Calculated properties

the reactant complex of the gas-phase reaction Hf(CH3O)(MeCp)2(CH3) + SiH3OH → Hf(OSiH3)(MeCp)2(CH3) + CH3OH (singlet; second reactant: a molecular model of a lone silanol, in its smallest model; surface modeled: silica) was studied in ωB97X-D3(BJ), where its distance between the H and O atoms that become bonded in the reaction equals 1.71 Å and its Mayer bond order for the hydrogen–oxygen bond established in the course of the reaction equals 0.07.

Within ωB97X-D3(BJ), the gas-phase reaction MoO2Br2 + Si(OH)2(OSiH3)2 → MoO(OSi(OH)(OSiH3)2)(OH)Br2 (second reactant: a molecular model of a geminal silanol; surface modeled: silica) is found to have a r(H···O) in the product (cleaved bond) of 4.08 Å, a Mayer's bond order for the ruptured hydrogen-oxygen bond in the reaction product of 0.00, a r(Mo–O) for the bond formed in the product of 1.83 Å, a MBO of the newly formed Mo–O bond in the product of 1.00, a r(H–O) for the bond formed in the product of 0.96 Å and a MBO of the newly formed H–O bond in the product of 0.93.

Within ωB97X-D3(BJ), the gas-phase reaction Ru(cymene) + Si(OH)(NH2)3 → RuH(OSi(NH2)3)(cymene) (second reactant: a molecular model of a silanol on nitride; surface modeled: silicon nitride; cymene: p-cymene) is found to have a r(H···O) in the product (cleaved bond) of 2.43 Å, a Mayer's bond order for the ruptured hydrogen-oxygen bond in the reaction product of 0.00, a r(Ru–H) for the bond formed in the product of 1.60 Å, a MBO of the newly formed Ru–H bond in the product of 0.93, a r(Ru–O) for the bond formed in the product of 1.94 Å and a MBO of the newly formed Ru–O bond in the product of 0.66.

the reactant complex of the gas-phase protolysis Ni(acac)2 + CH3OH → Ni(CH3O)(acac) + Hacac (triplet; Hacac: acetylacetone (enol), acac: acetylacetonate) was studied in ωB97X-V, where its distance between the H and O atoms that become bonded in the reaction equals 2.18 Å and its Mayer bond order for the hydrogen–oxygen bond established in the course of the reaction equals 0.02.

Within ωB97X-D3(BJ), the transition state of the gas-phase reaction CH3CH2OH + Si(CH3)(OSiH3)3 → CH4 + Si(OSiH3)3(OCH2CH3) (singlet path; second reactant: a molecular model of a methyl; surface modeled: a low-k organosilicate) is found to have an interatomic distance R(H-O) of the cleaving bond of 1.26 Å, a MBO of the breaking H–O bond of 0.33, an interatomic distance R(Si-C) of the cleaving bond of 2.15 Å, a MBO of the breaking Si–C bond of 0.65, an incipient H–C bond distance of 1.33 Å and a Mayer bond order of the developing hydrogen–carbon bond of 0.48.

the gas-phase reaction Mo(CO)5 + B(OH)(OSiH3)2 → MoH(OB(OSiH3)2)(CO)5 (second reactant: a molecular model of boron's hydroxyl; surface modeled: silica) was studied in ωB97X-D3(BJ) (remark: the product's new H bridges the metal and a ligand's carbon), where its r(H···O) in the product (cleaved bond) equals 2.57 Å, its Mayer's bond order for the ruptured hydrogen-oxygen bond in the reaction product equals 0.02, its r(Mo–H) for the bond formed in the product equals 1.80 Å, its MBO of the newly formed Mo–H bond in the product equals 0.50, its r(Mo–O) for the bond formed in the product equals 2.08 Å and its MBO of the newly formed Mo–O bond in the product equals 0.52.

Within ωB97X-D3(BJ), the transition state of the gas-phase reaction Mo(cyclo[CH2CHCHCHCHCHCH])(CO)2 + B(OH)(OSiH3)2 → MoH(cyclo[CH2CHCHCHCHCHCH])(OB(OSiH3)2)(CO)2 (singlet path; second reactant: a molecular model of boron's hydroxyl; surface modeled: silica) is found to have an interatomic distance R(H-O) of the cleaving bond of 1.41 Å, a MBO of the breaking H–O bond of 0.23, an incipient Mo–H bond distance of 1.70 Å, a Mayer bond order of the developing molybdenum–hydrogen bond of 0.55, an incipient Mo–O bond distance of 2.20 Å and a Mayer bond order of the developing molybdenum–oxygen bond of 0.30.

the product complex of the gas-phase reaction Hf(CH3O)(MeCp)2(CH3) + C6H5OH → Hf(OC6H5)(MeCp)2(CH3) + CH3OH (singlet; second reactant: a molecular model of a phenolic hydroxyl; surface modeled: an oxidised carbon mask, or a resist) was studied in ωB97X-D3(BJ), where its distance between the H and O atoms that become bonded in the reaction equals 0.97 Å and its Mayer bond order for the hydrogen–oxygen bond established in the course of the reaction equals 0.91.